Computed values

[PBEsol] Mg2Zn2STe3 (space group Pmm2, No. 25), +1% [100] uniaxial strain: calculated smallest direct gap = 1.161 eV
[PBEsol] VTaCB (space group P-6m2, No. 187): elastic constant C13 = 74.59 GPa, elastic constant C33 = 699.8 GPa, elastic constant C44 = 120.7 GPa, Drude plasma energy (mean over directions) = 3.961 eV, Drude plasma energy (in the basal plane) = 3.313 eV, Drude plasma energy (along c) = 5.012 eV
[r2SCAN+rVV10] ZrAgCu4 (space group F-43m): volume = 13.7 Å³ per atom
[PBEsol] MgAu2SiSe4 (space group Pmn2_1, No. 31) (remark: doubtful): hole mass (harmonic mean over directions) = 0.542 m_e
[HSE06] BiPO4 (space group Cmcm, No. 63): lattice constant a = 6.999 Å, lattice constant b = 6.448 Å, lattice constant c = 7.246 Å, density = 6.174 g/cm³, mean distance to the nearest neighbour = 1.671 Å [measured: BiPO4 (P21/m): density 6.323 g/cm³]
[r2SCAN] Mg3Sc (space group P6_3/mmc, No. 194): density of states within about 0.2 eV of the Fermi level = 0.882 states/eV per atom
[PET-OMAD-S (machine-learned potential)] MgYAu2Zn2 (space group P-3m1): formation energy = -0.57 eV per atom
[LDA] Mg3ZnS4 (space group R-3m, No. 166) (remark: doubtful: it includes the strain energy of another functional's geometry): formation energy = -1.34 eV per atom